crystal	space group	system	functional	remark	Ba 3d core-level binding energy shift relative to substitutional Ba on the Hf site in charge state -2 [eV]	initial-state Ba 3d binding-energy shift with respect to the Ba_Hf defect with charge -2 [eV]	final-state contribution to the Ba 3d core-level shift relative to Ba on the Hf site in charge state -2 [eV]
monoclinic HfO2	P21/c	Ba on Hf's site next to a vacancy of O, charge 0, on the O site with 3 Hf at 2.04 to 2.14 Å, atom: Ba with 8 O at 2.38 to 3.24 Å, part of the defect	r²SCAN ΔSCF	such values missed their lab check, which had only other elements	1.88	1.94	-0.06